{"compound": "bare W(110) versus amorphous Si3N4 with 4.3 NH2 and 4.3 NH per nm²", "system": "initial uptake of HfCl4 after the inhibitor acetylacetone (enol) (100 Pa; a layer with a one-molecule gap in each cell wherever it stays), precursor at 10 Pa", "method": "transition-state theory on rev-vdW-DF2//r²SCAN+rVV10 (no better than guessing on published processes)", "remark": "this method missed its lab check on sticking probabilities; first steps on ideal surfaces, not a film's selectivity; one patch of a glass that a learned potential made; the slab has a lower form; this approach missed its lab check on selectivity; uptake on Si3N4 may be too high; uptake on W(110) may be too high", "log10 of the uptake rate on W(110) over that on Si3N4 (150 °C)": 0.0, "log10 of the uptake rate on W(110) over that on Si3N4 (250 °C)": 0.0, "log10 of the uptake rate on W(110) over that on Si3N4 (350 °C)": 0.0}